{"compound": "InGaZnO₄ (amorphous)", "system": "O atom (neighbours Ga at 1.85 Å (which has 4 O), Ga at 1.89 Å (4 O), In at 2.15 Å (6 O); 2.51 Å from the defect) at an O vacancy (charge +2; the missing O was bonded to 2 Ga and 1 Zn; nearest metals Zn at 1.6 Å, Ga at 2.3 Å, Ga at 2.3 Å, Ga at 2.6 Å and Ga at 3.2 Å)", "method": "LAK with a full core hole on r2SCAN geometries", "remark": "such values missed their lab check; a learned potential made the glass", "O K-edge XAS onset shift vs. the same atom in the defect-free structure [eV]": 0.08, "defect-induced shift of the same atom's O K-edge absorption centroid [eV]": -0.35}